Computed values

compound, space group, case, method, remark, result
Zr6C5, C2/m, -, DFT (PBEsol), -, Debye temperature ΘD from the average sound velocity 648.6 K
Pd₄Si₃Y₂Zn, P-4m2, "substitutional Ag on the Zn site, 1 in every 4 substituted", DFT-LDA, doubtful: it includes the strain energy of another functional's geometry, ΔE_sub 1.06 eV